intermetallic Ti2CrSn4 (P-1, #2); r2SCAN; E_f: -0.15 eV atom⁻¹
PNTe (P-1, #2); r²SCAN+rVV10; E_f: -0.11 eV atom⁻¹
titanium vanadium nitride Ti3VN4 (Cmmm, #65); r2SCAN; E_f: -1.79 eV atom⁻¹
iridium molybdenum oxide IrMoO5 (Cc, #9); r²SCAN+rVV10; E_f: -1.57 eV atom⁻¹